First-principles data

r²SCAN predicts that IrAlO4 (I4_1md) (under 5 GPa) has a volume of 9.6 Å³ per atom.

SCAN gives La2Zr2O7 (Fd-3m) (-2% biaxial strain in the (001) plane) a hole mass (harmonic mean over directions) of 0.821 m_e.

HSE06 predicts that MgAu2Ga (Fm-3m) has an elastic constant C44 of 34.83 GPa and a Poisson's ratio (Hill average) of 0.430.

r2SCAN+D3(BJ) predicts that C20H8Cl4N2 (P21/c) has a longest distance from Cl to its first shell of neighbours of 1.722 Å.

PBEsol predicts that KNaZn3O4 (Cm) ((001) plane strained biaxially by +2.25%, remaining dimensions unchanged) has an energy relative to the unstrained cell of 6.989 meV/atom and a mean in-plane stress, positive in tension of 3.799 GPa.

r²SCAN gives Ti3HfNb2GeSi2 (Amm2) a volume of 16.4 Å³ per atom.

PBEsol predicts that Li2UTe3 (C2/m) has a formation energy of -0.74 eV per atom.

PBEsol+DMFT predicts that MnRuBr6 (C2/m) has a largest lasting moment of a d shell in the paramagnet of 4.808 μB and a largest instantaneous moment of a d shell of 4.827 μB.